DFT results

Task: estimate the r²SCAN+U result for Cu2V3Sb(PO4)6 (P1).
Answer: n(Sb 5p) per atom summed over filled states 1.1, DOS-weighted average of E − E_F over occupied Sb 5p states -9.06 eV, n(P 3p) per atom summed over filled states 1.0, DOS-weighted average of E − E_F over occupied P 3p states -7.08 eV, n(O 2p) per atom summed over filled states 5.0 and DOS-weighted average of E − E_F over occupied O 2p states -4.88 eV

Q: What does r²SCAN give for tetragonal PtNi2Hf (P4/mmm, tetragonal)?
A: The imaginary part of the dielectric constant due to interband transitions at 0.5 eV is 0.21, the imaginary part of the dielectric constant due to interband transitions at 0.75 eV is 1.5, the imaginary part of the dielectric constant due to interband transitions at 1 eV is 11, the imaginary part of the dielectric constant due to interband transitions at 1.25 eV is 24, the imaginary part of the dielectric constant due to interband transitions at 1.5 eV is 39 and the imaginary part of the dielectric constant due to interband transitions at 2 eV is 38.

Q: What does r²SCAN give for KGeVS3 (P21/m)?
A: The m(V) is 1.73 Bohr magnetons.

Task: estimate the r²SCAN result for monoclinic C6H8I4N4Pb (C2/c, monoclinic).
Answer: r²SCAN energy gap without spin-orbit interaction 1.80 eV

Task: estimate the r²SCAN+rVV10 result for triclinic Lu2Te5O13 (P-1, triclinic).
Answer: electron effective mass m* 1.20 m_0

Q: What does r²SCAN+rVV10 give for rhombohedral ScTlRb2Br6 (R-3, rhombohedral)?
A: The energy spacing of the two uppermost valence bands is 0.48 eV.

Q: What does r²SCAN give for tetragonal Rh4La2GeSb3 (P-4m2, tetragonal)?
A: The ħω_p is 3.66 eV, the rms electron group velocity at E_F is 4.61 ×10⁵ m/s, the ρ_0 × λ is 17.7 ×10⁻¹⁶ Ω m², the smallest principal plasma frequency is 2.12 eV, the ħω_p (max) is 4.22 eV and the ρ × λ (best axis) is 13.4 ×10⁻¹⁶ Ω m².

Task: estimate the r²SCAN result for orthorhombic CrVB3 (Cmcm, orthorhombic).
Answer: first-neighbor distance r(B–B) 1.70 angstrom, shortest V–B distance 2.21 angstrom and shortest Cr–B distance 2.28 angstrom

Q: What does r²SCAN give for tetragonal GaFe4Ti3 (P4/mmm, tetragonal)?
A: The enthalpy of formation is -0.17 eV atom⁻¹.

Task: estimate the r²SCAN+U+rVV10 result for orthorhombic FeCl2F2 (Cmmm, orthorhombic).
Answer: electron effective mass m* 0.66 m_0

Task: estimate the r²SCAN result for Y6Mg23Te (Fm-3m).
Answer: volume 24.6 Å³/atom

Q: What does r²SCAN give for tetragonal Sn2AgSc (P4/mmm, tetragonal)?
A: The mean Bader effective charge Q_B of Sc is 1.44 e, the mean Bader effective charge Q_B of Ag is -0.44 e and the mean Bader effective charge Q_B of Sn is -0.50 e.

Task: estimate the HSE06 result for rhombohedral Mn3LiBr8 (R-3m, rhombohedral).
Answer: calculated E_g (one spin channel) 4.54 eV

Q: What does r²SCAN give for orthorhombic Pt7Pd3Mn2 (Fmmm, orthorhombic)?
A: The mean Bader effective charge Q_B of Mn is 1.09 e, the mean Bader effective charge Q_B of Pd is -0.01 e and the mean Bader effective charge Q_B of Pt is -0.31 e.

Q: What does r²SCAN+U give for Ba3Fe2PtO9 (P63mc)?
A: The energy above the hull (EAH) is 0.0 meV per atom, the calculated density is 7.23 g/cm3 and the ΔE_f with SOC is -2.087 eV atom⁻¹.

Task: estimate the r²SCAN result for rhombohedral Al2Zn2Ni3 (R-3m, rhombohedral).
Answer: shortest Ni–Al distance 2.36 angstrom and shortest Ni–Zn distance 2.46 angstrom

Task: estimate the r²SCAN result for orthorhombic Sn7Zn2Sr3 (Cmmm, orthorhombic).
Answer: calculated density 6.06 g/cm3

Q: What does r²SCAN+rVV10 give for orthorhombic MgBr2·H2O (Pnma, orthorhombic)?
A: The hole effective mass along b is 0.94 m_0, the hole effective mass along the c axis is 8.6 m_0 and the m*_h,a is 8.7 m_0.

Q: What does r²SCAN+rVV10 shifted to the HSE06 gap give for TlCuBr5 (C2/c)?
A: The static refractive index n(0) is 2.67, the ion-clamped dielectric constant is 7.14, the Δn(λ → ∞) is 1.081, the Δn at 589 nm is 1.215, the photon energy at which the direct absorption coefficient reaches 1 μm⁻¹ is 1.69 eV and the calculated optical absorption onset relative to E_g is 0.27 eV.

Q: What does r²SCAN+rVV10 give for rhombohedral ZrCe3Rb3S8 (R-3m, rhombohedral)?
A: The total magnetic moment per atom is 0.07 μ_B/atom.

Task: estimate the r²SCAN result for monoclinic In3AgBa6 (P2_1/m, monoclinic).
Answer: enthalpy of formation -0.39 eV atom⁻¹

Q: What does r²SCAN give for La6CrO12 (R-3)?
A: The enthalpy of formation is -3.24 eV atom⁻¹.

Q: What does r²SCAN give for CrPd14Te (P4/mmm)?
A: The product of resistivity and electron mean free path along the least favourable axis is 13.2 ×10⁻¹⁶ Ω m² and the degree of spin polarization of the current is 4 %.

Task: estimate the r²SCAN result for La3PtAg (P-1).
Answer: electric field gradient V_zz at Ag 7.55 ×10²¹ V/m² and electric field gradient asymmetry η at the silver nucleus 0.59